Simulation summary

DFT (LDA) predicts that In at the Ca position (InCa) in strontium calcium fluoride SrCa<sub>2</sub>F<sub>6</sub> (No. 139) (doped with 10% indium) has a net spin moment of the cell of 1 μB and a largest spin moment on one atom of 0.502 μB.